First-principles data

Compound & System & Functional & Change in zero-point energy from the adsorbed initial state to the transition state [eV] & ΔE_ZPE of the TS, referenced to infinitely separated reactants [eV] & ZPE correction to E_ads (before reaction) [eV] & ZPE contribution to ΔE_rxn (separated products relative to separated reactants) [eV] \\
\hline
β-Si₃N₄(0001) (NH₂: 6.0/nm², NH: 6.0/nm²) & reaction Ga-N-H* + BCl3 → Ga-N-BCl2* + HCl (next cycle's ligand exchange; following N-H* + GaMe3 → N-GaMe2* + CH4 and then N-GaMe2* + NH3 → N-GaMe(NH2)* + CH4 and then N-GaMe(NH2)* + NH3 → N-Ga(NH2)2* + CH4; the grafted Ga is bonded to one N and one NH2 of the surface), A_cell = 1.50 nm² & r2SCAN+rVV10 & -0.04 & 0.05 & 0.09 & -0.10 \\